Computed values

1. chlorine-doped 2H-WSe$_{2}$ (P63/mmc) at a doping level of 5.0×10²⁰ atoms/cm³ (1.56% Se-site substitution), layered bulk, periodic dopants (q = 0), undoped r2SCAN+rVV10 cell, w/o SOC: r2SCAN on r2SCAN+rVV10 geometries (remark: not checked against measurements; one dopant per cell can't show mixed charge states) number of conduction electrons per impurity atom 1
2. Pmc21 MgZnO$_{2}$ doped with 2.6×10^21 cm^-3 Ce on Mg sites (12.5% substitution), ordered alloy, periodically repeated neutral dopants, lattice constants fixed at the undoped r2SCAN values, no SOC: LAK on r2SCAN geometries (remark: not checked against measurements; one dopant per cell can't show mixed charge states) number of conduction electrons per impurity atom 1